Calculated properties

r2SCAN gives GdCd2 (P6/mmm) an average volume per atom of 24.6 Å^3/atom.